First-principles data

compound & symmetry & theory & remark & formation energy per atom [eV atom⁻¹] \\
\hline
BPtRh$_{2}$Sc & P4/mmm & DFT-PBEsol & - & -0.80 \\
Al$_{4}$AsGa$_{2}$Sb$_{5}$ & P3m1 & PET-OMAD-S (machine-learned potential) & - & -0.15 \\
GePt$_{2}$Si$_{2}$ & P6$_{3}$/mmc & MACE-MPA-0 (machine-learned potential) & - & -0.54 \\
NiAg5In4 & C2/m & optB88-vdW & doubtful: it includes the strain energy of another functional's geometry & 0.02 \\
Ge$_{2}$S$_{3}$Sn$_{4}$Te$_{3}$ & P2/m & vdW-DF & doubtful: it includes the strain energy of another functional's geometry & -0.25 \\
MgPb$_{2}$Te$_{6}$Zn$_{3}$ & P3m1 & SevenNet-l3i5 (machine-learned potential) & - & -0.44 \\
AuCsS & Cmcm & DFT-HSE06 & - & -0.85 \\
LaLuS3 & Pnma & MACE-MPA-0+D3(BJ) (machine-learned potential) & - & -2.31 \\
BaIn$_{8}$Ni$_{2}$Rh$_{4}$Sr & P2/m & DFT-r2SCAN & - & -0.40 \\
Hf$_{2}$Rh$_{3}$ & I4/mmm & PET-MAD-S 1.6 (machine-learned potential) & - & -0.86 \\
HfO$_{8}$Ti$_{3}$ & C2/m & DFT-r2SCAN & - & -3.48 \\
Cu$_{3}$NiPt$_{2}$ & C2/m & DFT-r2SCAN & - & -0.12 \\
Ag$_{6}$NbS$_{8}$Sb & P$\bar{4}$m2 & DFT-r2SCAN & - & -0.30 \\
HfNbTe$_{8}$Zr$_{2}$ & P2/m & r²SCAN+D3(BJ) & - & -0.88 \\
Hg$_{2}$S$_{5}$SnZn$_{2}$ & C222$_{1}$ & DFT-r2SCAN & - & -0.45 \\
CaO$_{8}$Sb$_{4}$Sr & Cm & DFT (LDA) & doubtful: it includes the strain energy of another functional's geometry & -2.15 \\